ScMgCu<sub>4</sub> (space group No. 216)
functional: r²SCAN
calculated density: 6.26 g/cm3
energy above the convex hull of competing phases: -27 meV atom⁻¹
atomization energy per atom: 3.78 eV per atom
total DOS at the Fermi energy: 0.45 per eV per atom